First-principles data

1. a-Sb21Ge8Si6Se65: r2SCAN+D3 (remark: a learned potential made the glass) ΔE_f -0.227 eV atom⁻¹